Relaxed structures from a DFT study of these cases:
- interstitial Br in TaC (Fm-3m); Br takes a site of C and pushes that atom out
- a neutral C vacancy in TaC (Fm-3m)
- Br trapped at a vacancy of C in TaC (Fm-3m)
- a neutral Ta vacancy in TaC (Fm-3m)
- Br trapped at a vacancy of Ta in TaC (Fm-3m)
- Br migration by the interstitial mechanism in TaC (Fm-3m); at rest Br takes a site of C and pushes that atom out

They can include metastable forms, forms that only their symmetry keeps from distorting, and reference structures, such as a clean host or a free molecule. Many lattices were held, and may come from another functional. Learned potentials proposed many of the starting structures, and made any amorphous part.

A supercell (1 Br, 64 C and 64 Ta atoms), relaxed in r2SCAN:
129
Lattice="0 8.9341 8.9341 8.9341 0 8.9341 8.9341 8.9341 0" pbc="T T T"
Br 2.149 2.318 2.234
C 4.462 4.527 2.233
Ta 6.774 4.559 2.228
Ta 8.842 6.627 2.24
Ta 4.5 6.725 2.231
C 6.679 6.722 2.234
Ta 6.676 8.9 2.236
C 8.874 8.939 2.234
Ta 0.021 4.442 4.449
C 4.472 2.267 4.479
C 2.234 4.47 4.463
Ta 4.446 4.483 4.476
C 6.711 4.476 4.479
Ta 2.238 6.715 4.485
C 4.47 6.718 4.483
Ta 6.696 6.711 4.475
C 8.927 6.692 4.478
C 6.687 8.932 4.482
C 11.137 8.93 4.48
Ta 8.926 8.961 4.474
Ta 6.675 11.159 4.485
C 8.934 11.167 4.463
Ta 11.183 11.173 4.766
Ta 4.494 2.227 6.702
C 6.703 2.234 6.694
Ta 8.911 2.239 6.693
Ta 2.227 4.489 6.709
C 4.473 4.475 6.705
Ta 6.708 4.465 6.704
C 8.932 4.469 6.698
Ta 11.163 4.492 6.684
C 2.233 6.698 6.707
Ta 4.466 6.715 6.718
C 6.703 6.699 6.703
Ta 8.93 6.691 6.691
C 11.169 6.699 6.695
Ta 2.24 8.906 6.699
C 4.469 8.933 6.737
Ta 6.689 8.93 6.714
C 8.927 8.93 6.703
Ta 11.172 8.905 6.708
C 13.402 8.932 6.664
Ta 4.496 11.163 6.693
C 6.702 11.166 6.706
Ta 8.909 11.172 6.718
Ta 6.709 13.405 6.711
C 8.932 13.403 6.704
Ta 8.935 15.626 6.697
C 11.167 11.164 6.794
Ta 8.917 0.02 8.925
C 8.931 2.233 8.938
C 6.699 4.461 8.923
C 11.168 4.467 8.939
Ta 13.374 4.475 8.928
Ta 2.248 6.691 8.93
C 4.478 6.678 8.929
Ta 6.704 6.689 8.928
C 8.939 6.699 8.922
Ta 11.175 6.726 8.916
C 13.402 6.714 8.92
Ta 15.624 6.705 8.926
C 2.2 8.928 8.923
C 6.716 8.921 8.929
Ta 8.964 8.939 8.916
C 11.179 8.94 8.93
Ta 13.395 8.941 8.94
C 15.617 8.931 8.918
C 4.471 11.198 8.921
Ta 6.721 11.156 8.93
C 8.941 11.165 8.935
Ta 11.163 11.159 8.887
C 13.393 11.155 8.931
Ta 15.62 11.162 8.917
C 6.709 13.408 8.924
Ta 8.947 13.391 8.938
C 11.172 13.393 8.935
Ta 13.39 13.368 8.914
C 8.924 15.624 8.923
Ta 8.959 4.446 8.953
Ta 4.434 8.967 9.028
C 8.931 4.469 11.168
Ta 11.155 4.803 11.172
C 6.751 6.65 11.168
Ta 8.937 6.716 11.173
C 11.188 6.826 11.167
C 4.809 8.591 11.168
Ta 6.887 8.844 11.17
Ta 11.162 8.919 11.165
C 13.396 8.938 11.168
C 9.008 8.952 11.17
C 3.846 9.555 11.168
C 15.509 11.146 11.169
C 6.812 11.157 11.169
Ta 8.937 11.177 11.164
C 11.172 11.163 11.168
Ta 13.416 11.173 11.17
Ta 17.532 11.18 11.162
Ta 4.786 11.363 11.175
C 13.382 13.325 11.166
C 8.958 13.377 11.168
Ta 11.158 13.398 11.171
Ta 15.619 13.398 11.162
Ta 13.491 15.447 11.166
C 11.178 15.523 11.167
Ta 10.972 17.549 11.161
Ta 4.434 8.967 13.307
Ta 6.712 6.697 13.407
C 8.939 6.702 13.412
C 6.722 8.923 13.406
Ta 8.966 8.944 13.421
C 11.179 8.942 13.405
Ta 13.394 8.94 13.395
Ta 6.71 11.153 13.406
C 8.942 11.163 13.4
Ta 11.176 11.172 13.448
C 13.395 11.156 13.405
Ta 8.944 13.388 13.397
C 11.169 13.394 13.4
Ta 13.396 13.37 13.419
C 15.636 13.396 13.413
Ta 11.179 15.614 13.405
C 13.413 15.618 13.406
C 11.171 11.168 15.542
Ta 6.686 8.934 15.617
C 8.925 8.928 15.63
C 13.405 13.407 15.633
Ta 13.405 15.645 15.621
C 15.636 15.632 15.632
Ta 11.162 11.152 17.57

A supercell (1 Br, 64 C and 64 Ta atoms), relaxed in r2SCAN:
129
Lattice="0 8.9341 8.9341 8.9341 0 8.9341 8.9341 8.9341 0" pbc="T T T"
Ta 0.048 0.025 0.025
Ta 4.475 4.49 0.016
Ta 6.718 6.713 0.004
Br 2.235 2.099 2.1
C 4.457 4.464 2.231
Ta 6.7 4.481 2.239
Ta 4.506 6.709 2.228
C 6.7 6.699 2.24
Ta 8.887 6.653 2.245
Ta 6.7 8.912 2.234
C 8.931 8.919 2.273
Ta 0.026 4.445 4.446
Ta 4.446 4.444 4.445
Ta 4.475 0.015 4.489
C 4.457 2.23 4.465
Ta 6.701 2.238 4.481
C 2.231 4.454 4.454
C 6.702 4.471 4.472
Ta 2.231 6.701 4.486
C 4.477 6.698 4.474
Ta 6.7 6.694 4.471
C 8.917 6.686 4.492
C 6.697 8.929 4.475
Ta 8.925 8.948 4.489
Ta 6.692 11.173 4.484
C 8.941 11.167 4.463
Ta 11.167 6.624 4.585
C 11.167 8.949 4.602
Ta 11.172 11.189 4.74
Ta 11.167 4.583 6.625
Ta 6.718 0.004 6.713
Ta 4.506 2.228 6.71
C 6.7 2.24 6.699
Ta 8.887 2.244 6.654
Ta 2.231 4.486 6.701
C 4.477 4.474 6.698
Ta 6.699 4.471 6.695
C 8.917 4.492 6.686
Ta 0.028 6.723 6.722
C 2.233 6.711 6.71
Ta 4.437 6.721 6.721
C 6.689 6.705 6.705
Ta 8.934 6.712 6.712
C 11.169 6.744 6.744
Ta 13.401 6.716 6.716
C 4.469 8.945 6.686
Ta 6.677 8.935 6.71
C 8.916 8.937 6.721
Ta 11.171 8.917 6.74
C 13.419 8.936 6.723
C 6.7 11.174 6.698
Ta 8.894 11.161 6.719
C 8.927 13.407 6.697
C 11.167 11.166 6.771
C 2.232 9.45 8.512
Ta 6.7 2.233 8.912
C 8.932 2.272 8.919
C 6.697 4.475 8.929
Ta 8.926 4.487 8.948
C 11.168 4.599 8.949
C 4.469 6.687 8.945
Ta 6.677 6.711 8.935
C 8.917 6.721 8.937
Ta 11.171 6.739 8.915
C 13.419 6.723 8.936
C 6.662 8.935 8.935
Ta 8.923 8.945 8.944
C 11.17 8.949 8.949
Ta 13.413 8.944 8.944
C 15.668 8.933 8.933
C 4.467 11.207 8.919
Ta 6.71 11.166 8.909
C 8.929 11.161 8.933
Ta 11.163 11.169 8.909
C 13.403 11.161 8.932
C 11.168 13.333 8.943
C 6.704 13.409 8.929
Ta 8.914 13.371 8.934
Ta 13.423 13.376 8.934
Ta 11.173 15.439 8.902
C 8.935 15.617 8.945
Ta 4.428 8.951 8.951
C 2.237 8.517 9.457
C 11.169 11.14 11.14
Ta 6.691 4.484 11.172
C 8.941 4.463 11.167
Ta 11.173 4.74 11.189
C 6.7 6.697 11.174
Ta 8.894 6.718 11.161
C 11.167 6.77 11.165
C 4.468 8.919 11.208
Ta 6.711 8.909 11.166
C 8.93 8.933 11.161
Ta 11.162 8.908 11.168
C 13.403 8.932 11.161
Ta 4.758 11.176 11.177
C 6.787 11.161 11.161
Ta 8.886 11.158 11.158
Ta 13.448 11.168 11.168
C 15.548 11.163 11.164
Ta 17.576 11.166 11.165
C 8.93 13.376 11.167
Ta 11.173 13.369 11.174
C 13.406 13.378 11.163
C 11.169 15.448 11.227
Ta 13.446 15.581 11.178
Ta 11.155 17.446 11.457
C 11.167 8.942 13.33
C 8.928 6.697 13.407
C 6.704 8.929 13.409
Ta 8.914 8.934 13.371
Ta 13.423 8.934 13.375
C 8.931 11.167 13.376
Ta 11.172 11.175 13.368
C 13.406 11.163 13.377
Ta 8.94 13.396 13.396
C 11.166 13.373 13.373
Ta 13.395 13.394 13.395
C 15.638 13.404 13.404
C 13.419 15.623 13.425
Ta 15.642 15.63 13.409
Ta 11.173 8.901 15.436
C 11.169 11.225 15.448
C 8.935 8.944 15.616
Ta 13.446 11.177 15.58
C 13.419 13.425 15.623
Ta 15.642 13.409 15.63
C 15.646 15.639 15.639
Ta 11.16 11.454 17.446

A supercell (1 Br, 63 C and 64 Ta atoms), relaxed in r2SCAN:
128
Lattice="0 8.9341 8.9341 8.9341 0 8.9341 8.9341 8.9341 0" pbc="T T T"
Ta 0.015 0.015 0.015
Ta 4.446 4.446 0.019
Br 2.233 2.233 2.234
C 4.463 4.463 2.233
Ta 6.707 4.489 2.231
Ta 4.489 6.707 2.231
C 6.7 6.7 2.233
Ta 8.912 6.694 2.236
Ta 6.694 8.912 2.236
C 8.937 8.937 2.234
Ta 4.446 0.019 4.447
Ta 0.019 4.446 4.447
Ta 8.954 8.954 4.448
C 4.463 2.233 4.463
Ta 6.707 2.231 4.489
C 2.233 4.463 4.463
Ta 4.451 4.451 4.452
C 6.707 4.473 4.473
Ta 2.231 6.707 4.489
C 4.472 6.707 4.473
Ta 6.704 6.705 4.47
C 8.93 6.696 4.471
Ta 11.164 6.679 4.491
C 6.696 8.93 4.471
C 11.167 8.939 4.462
Ta 6.679 11.164 4.491
C 8.939 11.167 4.462
Ta 11.177 11.177 4.776
Ta 4.489 2.231 6.707
C 6.7 2.233 6.701
Ta 8.911 2.235 6.694
Ta 2.231 4.489 6.707
C 4.473 4.473 6.707
Ta 6.704 4.469 6.705
C 8.93 4.471 6.697
Ta 11.164 4.491 6.679
C 2.233 6.7 6.701
Ta 4.469 6.705 6.705
C 6.7 6.7 6.701
Ta 8.928 6.696 6.696
C 11.167 6.7 6.701
Ta 13.406 6.705 6.705
Ta 2.235 8.912 6.694
C 4.471 8.93 6.697
Ta 6.696 8.928 6.696
C 8.929 8.929 6.704
Ta 11.17 8.91 6.722
C 13.404 8.93 6.705
Ta 4.491 11.164 6.679
C 6.7 11.167 6.7
Ta 8.909 11.17 6.722
Ta 6.704 13.407 6.705
C 8.929 13.405 6.705
C 11.165 11.165 6.804
Ta 6.694 2.235 8.912
C 8.937 2.233 8.938
C 6.696 4.471 8.93
C 11.167 4.461 8.939
Ta 2.235 6.694 8.912
C 4.471 6.696 8.93
Ta 6.696 6.696 8.928
C 8.929 6.703 8.93
Ta 11.17 6.721 8.91
C 13.404 6.704 8.93
C 2.233 8.937 8.938
C 6.703 8.929 8.93
Ta 8.941 8.941 8.941
C 11.168 8.937 8.938
Ta 13.395 8.942 8.943
C 15.628 8.928 8.928
C 4.461 11.167 8.939
Ta 6.721 11.17 8.91
C 8.937 11.168 8.938
Ta 11.161 11.161 8.904
C 13.396 11.167 8.938
C 6.704 13.405 8.93
Ta 8.942 13.395 8.943
C 11.167 13.397 8.938
Ta 13.392 13.392 8.94
C 8.927 15.628 8.928
Ta 8.954 4.447 8.954
Ta 4.447 8.954 8.954
Ta 6.679 4.491 11.165
C 8.939 4.462 11.168
Ta 11.177 4.775 11.177
Ta 4.491 6.679 11.165
C 6.7 6.7 11.168
Ta 8.909 6.721 11.171
C 11.165 6.804 11.166
C 4.461 8.939 11.168
Ta 6.721 8.909 11.171
C 8.937 8.937 11.168
Ta 11.161 8.903 11.162
C 13.396 8.938 11.168
Ta 4.775 11.177 11.177
C 6.804 11.165 11.166
Ta 8.903 11.161 11.162
C 11.167 11.167 11.168
Ta 13.431 11.173 11.174
C 15.531 11.169 11.169
Ta 17.56 11.158 11.158
C 8.938 13.397 11.168
Ta 11.173 13.431 11.174
C 13.397 13.397 11.167
C 11.169 15.531 11.169
Ta 11.157 17.559 11.158
Ta 6.704 6.705 13.407
C 8.929 6.704 13.405
C 6.704 8.929 13.405
Ta 8.942 8.942 13.395
C 11.167 8.938 13.397
Ta 13.392 8.94 13.393
C 8.938 11.167 13.397
Ta 11.173 11.173 13.432
C 13.397 11.166 13.398
Ta 8.939 13.392 13.392
C 11.166 13.397 13.398
Ta 13.393 13.393 13.394
C 15.631 13.405 13.405
C 13.405 15.631 13.405
C 11.169 11.169 15.531
C 8.927 8.928 15.628
C 13.405 13.405 15.632
C 15.634 15.634 15.635
Ta 17.865 15.63 15.63
Ta 15.63 17.865 15.63
Ta 11.157 11.157 17.56
Ta 15.63 15.63 17.865

A supercell (1 Br, 64 C and 63 Ta atoms), relaxed in r2SCAN:
128
Lattice="0 8.9341 8.9341 8.9341 0 8.9341 8.9341 8.9341 0" pbc="T T T"
Ta 4.466 4.467 -0.001
Ta 6.665 6.666 0.003
Br 8.926 8.928 0.007
C 2.239 2.239 2.239
C 4.467 4.467 2.235
C 6.695 6.695 2.238
C 8.936 8.937 2.167
Ta 8.934 6.666 2.268
Ta 6.665 8.934 2.267
Ta 4.466 -0.001 4.466
C 4.467 2.235 4.467
Ta -0.001 4.466 4.467
C 2.234 4.467 4.467
Ta 4.466 4.467 4.468
C 6.698 4.466 4.467
Ta 8.933 4.467 4.466
C 4.466 6.698 4.467
Ta 6.708 6.709 4.457
C 8.932 6.704 4.476
Ta 11.157 6.71 4.463
Ta 4.467 8.934 4.466
C 6.703 8.933 4.476
Ta 8.93 8.932 4.508
C 11.162 8.935 4.474
Ta 6.71 11.158 4.463
C 8.934 11.163 4.474
Ta 11.158 11.159 4.472
Ta 6.669 0.003 6.667
C 6.695 2.238 6.695
Ta 8.933 2.263 6.67
C 4.466 4.467 6.699
Ta 6.707 4.457 6.709
C 8.932 4.475 6.704
Ta 11.158 4.462 6.711
Ta 0.002 6.669 6.667
C 2.238 6.695 6.695
Ta 4.457 6.708 6.709
C 6.695 6.695 6.696
Ta 8.938 6.686 6.686
C 11.17 6.694 6.695
Ta 13.394 6.708 6.709
Ta 2.262 8.934 6.671
C 4.474 8.933 6.704
Ta 6.686 8.939 6.685
C 8.932 8.933 6.699
Ta 11.177 8.934 6.689
C 13.393 8.932 6.705
Ta 4.462 11.158 6.711
C 6.694 11.171 6.695
Ta 8.933 11.178 6.69
C 11.173 11.173 6.697
Ta 13.404 11.157 6.709
Ta 6.707 13.395 6.709
C 8.932 13.393 6.705
Ta 11.157 13.404 6.709
C 8.936 2.171 8.937
Ta 6.668 2.266 8.934
Ta 4.466 4.467 8.933
C 6.703 4.476 8.933
Ta 8.931 4.507 8.933
C 11.162 4.474 8.935
Ta 2.266 6.67 8.933
C 4.475 6.704 8.933
Ta 6.686 6.686 8.939
C 8.932 6.7 8.933
Ta 11.177 6.69 8.933
C 13.392 6.704 8.933
C 2.172 8.937 8.937
Ta 4.506 8.931 8.932
C 6.7 8.933 8.932
Ta 8.934 8.934 8.934
C 11.168 8.935 8.934
Ta 13.359 8.935 8.937
C 15.701 8.931 8.931
C 4.473 11.163 8.935
Ta 6.689 11.178 8.934
C 8.934 11.168 8.934
Ta 11.181 11.181 8.929
C 13.392 11.163 8.934
C 6.704 13.393 8.933
Ta 8.935 13.36 8.936
C 11.163 13.392 8.934
C 8.93 15.7 8.931
Ta 8.93 2.267 11.198
Ta 6.71 4.462 11.158
C 8.934 4.474 11.163
Ta 11.158 4.472 11.159
Ta 4.462 6.711 11.158
C 6.694 6.694 11.171
Ta 8.933 6.689 11.178
C 11.172 6.696 11.173
Ta 13.404 6.71 11.156
C 4.474 8.935 11.163
Ta 6.689 8.934 11.178
C 8.934 8.935 11.167
Ta 11.181 8.928 11.181
C 13.391 8.934 11.164
Ta 4.471 11.158 11.16
C 6.696 11.173 11.173
Ta 8.928 11.182 11.181
C 11.171 11.172 11.172
Ta 13.409 11.159 11.16
C 15.629 11.172 11.172
Ta 6.709 13.405 11.157
C 8.934 13.391 11.164
Ta 11.158 13.41 11.159
C 13.4 13.401 11.169
C 11.172 15.629 11.172
Ta 11.2 17.865 11.198
Ta 6.708 6.708 13.396
C 8.932 6.704 13.393
Ta 11.156 6.709 13.405
C 6.703 8.932 13.393
Ta 8.934 8.935 13.361
C 11.163 8.934 13.393
Ta 6.709 11.156 13.405
C 8.934 11.163 13.392
Ta 11.158 11.159 13.41
C 13.4 11.169 13.401
C 11.168 13.401 13.401
Ta 13.4 13.4 13.4
C 15.632 13.4 13.4
C 13.4 15.633 13.4
C 11.171 11.172 15.629
C 13.399 13.4 15.633
C 15.628 15.628 15.629
C 8.93 8.93 15.695
Ta 11.197 11.197 17.865

A supercell (1 Br, 64 C and 63 Ta atoms), relaxed in r2SCAN:
128
Lattice="0 8.9341 8.9341 8.9341 0 8.9341 8.9341 8.9341 0" pbc="T T T"
Ta 6.732 6.73 0.003
Br 9.389 8.944 0.645
C 2.22 2.222 2.216
C 4.468 4.465 2.235
C 6.686 6.692 2.237
C 8.726 8.922 2.424
C 4.474 2.232 4.472
C 2.235 4.467 4.466
Ta 4.47 4.461 4.473
C 6.701 4.462 4.471
Ta 8.934 4.463 4.486
C 4.462 6.697 4.465
Ta 6.696 6.694 4.462
C 8.936 6.694 4.471
Ta 11.172 6.715 4.455
Ta 4.477 8.939 4.478
C 6.685 8.935 4.481
Ta 8.92 8.93 4.503
C 11.188 8.932 4.461
Ta 11.163 11.149 4.473
C 8.934 11.175 4.468
Ta 8.934 13.409 4.489
C 6.706 2.237 6.707
Ta 8.941 2.196 6.744
Ta 2.252 4.446 6.693
C 4.471 4.464 6.701
Ta 6.689 4.487 6.693
C 8.939 4.475 6.699
C 2.238 6.694 6.69
Ta 4.478 6.689 6.691
C 6.703 6.699 6.7
Ta 8.936 6.723 6.692
C 11.177 6.702 6.698
C 4.493 8.935 6.684
Ta 6.728 8.921 6.699
C 8.941 8.934 6.711
Ta 11.162 8.945 6.687
C 13.41 8.934 6.713
Ta 8.951 11.143 6.693
C 6.703 11.171 6.7
C 11.177 11.165 6.697
Ta 13.397 11.179 6.71
C 8.936 13.393 6.699
Ta 8.934 15.674 6.745
C 2.454 8.93 8.762
Ta 11.194 2.306 8.901
C 8.905 2.383 8.896
Ta 4.484 4.47 8.93
C 6.701 4.475 8.936
Ta 8.916 4.544 8.912
C 11.17 4.474 8.933
C 4.478 6.698 8.936
Ta 6.7 6.724 8.944
C 8.933 6.726 8.927
Ta 11.162 6.672 8.941
C 13.404 6.702 8.937
Ta 4.51 8.927 8.916
C 6.723 8.935 8.932
C 11.152 8.934 8.925
Ta 13.331 8.933 8.916
C 15.587 8.932 8.949
Ta 6.697 11.141 8.95
C 8.934 11.14 8.929
Ta 15.659 11.139 8.941
C 4.477 11.171 8.933
Ta 11.171 11.198 8.924
C 13.407 11.165 8.934
Ta 8.924 13.324 8.92
Ta 4.487 13.405 8.93
C 6.702 13.393 8.935
C 11.169 13.393 8.934
C 8.908 15.495 8.9
Ta 11.194 15.558 8.914
Ta 8.959 8.936 8.952
Ta 8.912 2.336 11.173
C 8.935 4.476 11.17
Ta 11.166 4.479 11.169
C 6.7 6.701 11.175
Ta 8.942 6.666 11.165
C 11.165 6.702 11.17
Ta 13.384 6.707 11.164
Ta 2.332 8.924 11.222
C 4.476 8.933 11.186
Ta 6.693 8.943 11.172
C 8.929 8.934 11.152
Ta 11.178 8.923 11.169
C 13.357 8.933 11.163
Ta 15.517 8.945 11.162
Ta 4.475 11.152 11.168
C 6.701 11.166 11.176
Ta 8.931 11.204 11.169
C 11.165 11.164 11.169
Ta 13.395 11.164 11.159
C 15.623 11.174 11.17
Ta 6.701 13.382 11.175
C 8.934 13.386 11.169
Ta 11.169 13.409 11.172
C 13.403 13.405 11.167
Ta 15.634 13.397 11.179
Ta 8.922 15.524 11.182
C 11.154 15.643 11.151
Ta 13.393 15.647 11.176
Ta 8.907 8.934 13.326
Ta 6.71 6.696 13.406
C 8.938 6.703 13.41
Ta 11.162 6.717 13.393
C 6.712 8.935 13.419
C 11.163 8.933 13.39
Ta 6.717 11.171 13.398
C 8.935 11.162 13.411
Ta 11.155 11.155 13.406
C 13.398 11.17 13.4
Ta 15.64 11.174 13.389
C 11.169 13.402 13.402
Ta 13.405 13.398 13.406
C 15.635 13.404 13.405
C 13.407 15.635 13.407
Ta 4.532 8.936 13.46
C 8.942 8.932 15.607
Ta 11.126 8.944 15.612
C 11.172 11.171 15.625
Ta 13.4 11.178 15.633
Ta 11.186 13.396 15.627
C 13.406 13.403 15.635
Ta 15.624 13.408 15.629
Ta 13.409 15.623 15.639
C 15.643 15.634 15.643
Ta 15.698 17.857 15.694

A supercell (1 Br, 64 C and 63 Ta atoms), relaxed in r2SCAN:
128
Lattice="0 8.9341 8.9341 8.9341 0 8.9341 8.9341 8.9341 0" pbc="T T T"
C 2.236 2.243 2.236
C 4.463 4.467 2.234
C 6.699 6.704 2.221
Ta 2.291 0.036 2.294
Ta 4.469 2.244 2.251
Ta 8.924 6.702 2.299
C 8.905 9.048 2.441
Ta 4.477 0.006 4.476
Ta 2.252 2.243 4.47
C 4.473 2.234 4.472
Ta 6.688 2.232 4.476
Ta 8.926 4.436 4.496
C 2.234 4.467 4.464
Ta 4.475 4.461 4.474
C 6.7 4.462 4.469
C 4.469 6.7 4.469
Ta 6.712 6.694 4.454
C 8.933 6.693 4.459
Ta 11.152 6.696 4.463
Ta 4.474 8.942 4.473
C 6.698 8.933 4.476
Ta 8.926 8.945 4.538
C 11.171 8.934 4.479
C 8.936 11.179 4.488
Ta 8.928 13.386 4.457
Ta 4.477 2.231 6.688
C 6.704 2.222 6.703
C 8.934 4.447 6.703
C 4.47 4.462 6.7
Ta 6.707 4.478 6.705
Ta 11.16 4.458 6.711
C 2.219 6.706 6.701
Ta 4.454 6.694 6.711
C 6.697 6.689 6.697
Ta 8.94 6.694 6.679
C 11.161 6.694 6.697
Ta 13.377 6.695 6.703
C 4.477 8.933 6.698
Ta 6.711 8.912 6.713
C 8.936 8.935 6.727
Ta 11.155 8.934 6.688
C 13.401 8.934 6.704
C 6.7 11.167 6.7
Ta 8.927 11.168 6.731
C 11.175 11.17 6.702
C 8.934 13.388 6.685
Ta 11.161 13.403 6.708
C 8.744 15.411 8.761
Ta 6.756 2.172 8.93
Ta 11.128 2.209 8.939
C 8.941 2.255 8.94
Ta 4.501 4.433 8.926
C 6.704 4.447 8.934
Ta 8.911 4.534 8.912
C 11.158 4.467 8.932
Ta 2.304 6.696 8.923
C 4.461 6.692 8.932
Ta 6.68 6.693 8.939
C 8.926 6.712 8.927
Ta 11.187 6.7 8.927
C 13.351 6.701 8.932
Ta 15.485 6.69 8.928
Ta 4.536 8.945 8.927
C 6.727 8.935 8.936
Ta 8.944 8.918 8.941
C 11.147 8.942 8.936
Ta 13.334 8.949 8.93
C 15.564 8.918 8.935
C 2.446 9.057 8.907
C 8.94 11.148 8.94
C 4.49 11.18 8.935
Ta 6.732 11.168 8.927
Ta 11.157 11.181 8.945
C 13.405 11.158 8.936
Ta 8.941 13.347 8.942
Ta 4.458 13.386 8.928
C 6.685 13.387 8.934
C 11.18 13.412 8.931
Br 9.195 17.172 9.166
Ta 8.94 2.204 11.128
C 8.936 8.942 11.146
Ta 6.711 4.458 11.161
C 8.932 4.466 11.159
Ta 11.155 4.472 11.154
Ta 4.464 6.695 11.151
C 6.698 6.694 11.161
Ta 8.927 6.701 11.188
C 11.16 6.701 11.16
Ta 13.395 6.701 11.163
C 4.479 8.934 11.171
Ta 6.69 8.934 11.154
Ta 11.18 8.926 11.183
C 13.396 8.935 11.165
Ta 15.611 8.95 11.166
C 6.702 11.17 11.175
Ta 8.946 11.179 11.156
C 11.17 11.171 11.169
Ta 13.389 11.172 11.184
C 15.635 11.168 11.171
Ta 6.707 13.403 11.161
C 8.932 13.412 11.179
Ta 11.157 13.418 11.155
C 13.401 13.4 11.165
C 11.158 15.658 11.158
Ta 8.93 8.949 13.334
Ta 6.703 6.694 13.378
C 8.933 6.701 13.354
Ta 11.162 6.701 13.397
C 6.704 8.934 13.401
C 11.165 8.935 13.395
C 8.936 11.159 13.404
Ta 11.185 11.172 13.389
C 13.401 11.166 13.4
Ta 15.618 11.175 13.418
C 11.166 13.4 13.4
Ta 13.405 13.392 13.404
C 15.633 13.398 13.393
C 13.397 15.634 13.396
Ta 8.927 6.689 15.487
C 8.933 8.921 15.559
Ta 11.17 8.953 15.603
C 11.172 11.169 15.634
Ta 13.418 11.175 15.619
C 13.393 13.398 15.632
Ta 15.631 13.414 15.63
C 15.615 15.626 15.616
Ta 8.93 11.108 15.688
Ta 15.666 17.841 15.665

A supercell (1 Br, 64 C and 63 Ta atoms), relaxed in r2SCAN:
128
Lattice="0 8.9341 8.9341 8.9341 0 8.9341 8.9341 8.9341 0" pbc="T T T"
C 2.227 2.229 2.232
C 4.468 4.474 2.234
Ta 6.704 4.478 2.225
C 6.715 6.703 2.232
Ta 6.775 8.925 2.218
Ta 8.953 11.135 2.239
C 8.958 8.927 2.328
Ta 11.123 8.938 2.54
Ta 4.509 8.935 4.431
Ta 2.226 2.249 4.476
C 4.462 2.245 4.467
Ta 6.685 2.238 4.46
C 2.229 4.47 4.464
Ta 4.456 4.477 4.462
C 6.695 4.473 4.46
Ta 2.227 6.695 4.467
C 4.468 6.702 4.46
Ta 6.701 6.708 4.461
C 8.931 6.699 4.478
Ta 11.17 6.679 4.5
C 6.698 8.937 4.475
Ta 8.876 8.927 4.547
Ta 6.705 11.16 4.468
C 8.925 11.168 4.481
C 11.158 8.928 4.574
Ta 6.652 0.011 6.656
C 6.682 2.257 6.678
Ta 2.228 4.456 6.684
C 4.46 4.466 6.692
Ta 6.684 4.475 6.693
C 8.923 4.487 6.696
C 2.225 6.7 6.705
Ta 4.429 6.731 6.73
C 6.689 6.698 6.694
Ta 8.94 6.682 6.712
C 11.177 6.698 6.71
Ta 13.413 6.721 6.726
C 4.43 8.935 6.7
Ta 6.694 8.935 6.715
C 8.938 8.924 6.739
Ta 11.187 8.931 6.674
C 13.4 8.937 6.713
Ta 4.428 11.137 6.731
C 6.688 11.173 6.694
Ta 8.939 11.162 6.705
C 11.162 11.163 6.707
Ta 13.384 11.162 6.707
Ta 6.701 13.398 6.707
C 8.928 13.386 6.697
Ta 8.953 15.629 6.729
C 8.363 0.594 8.338
C 8.913 1.908 8.896
Ta 6.651 2.275 8.92
Ta 11.129 2.5 8.932
Ta 4.509 4.448 8.934
C 6.703 4.475 8.932
Ta 8.897 4.501 8.934
C 11.169 4.548 8.931
C 4.446 6.697 8.939
Ta 6.695 6.689 8.932
C 8.938 6.684 8.943
Ta 11.178 6.651 8.93
C 13.435 6.721 8.935
Ta 4.676 8.926 8.939
C 6.754 8.921 8.949
Ta 8.904 8.934 8.931
C 11.198 8.926 8.946
Ta 13.37 8.932 8.935
C 16.035 8.958 8.91
C 8.939 11.129 8.945
C 4.425 11.163 8.932
Ta 6.703 11.156 8.935
Ta 11.187 11.192 8.938
C 13.399 11.158 8.929
Ta 8.88 13.32 8.945
C 11.161 13.295 8.938
C 6.698 13.39 8.933
Ta 11.122 15.33 8.931
C 8.957 15.539 8.942
Ta 6.781 15.646 8.937
Br 1.966 8.905 8.965
Ta 4.432 6.724 11.147
Ta 13.408 6.731 11.136
C 13.433 8.933 11.149
Ta 4.432 11.14 11.139
Ta 13.417 11.139 11.147
Ta 8.962 15.659 11.142
Ta 6.711 4.459 11.16
C 8.928 4.463 11.161
Ta 11.158 4.471 11.174
C 6.695 6.69 11.178
Ta 8.946 6.695 11.174
C 11.179 6.699 11.169
C 4.445 8.93 11.167
Ta 6.7 8.931 11.179
C 8.939 8.925 11.184
Ta 11.178 8.938 11.217
C 6.689 11.175 11.171
Ta 8.931 11.158 11.189
C 11.176 11.156 11.17
C 15.641 11.171 11.169
C 8.93 13.391 11.17
Ta 11.166 13.367 11.191
C 13.406 13.393 11.171
C 11.169 15.629 11.175
C 11.166 8.937 13.322
Ta 8.94 4.478 13.384
Ta 6.705 6.707 13.412
C 8.927 6.706 13.406
Ta 4.509 8.934 13.424
C 6.701 8.935 13.392
Ta 8.895 8.939 13.369
C 8.924 11.174 13.382
Ta 11.165 11.18 13.395
C 13.404 11.171 13.397
Ta 8.936 13.406 13.391
C 11.169 13.4 13.402
Ta 13.402 13.405 13.405
C 15.635 13.401 13.4
C 13.408 15.631 13.408
Ta 11.132 8.938 15.372
Ta 8.947 11.234 15.57
C 11.162 11.173 15.632
Ta 11.165 13.408 15.621
C 13.403 13.406 15.63
C 15.64 15.633 15.631
C 8.912 8.969 15.959
Ta 13.445 13.443 17.86
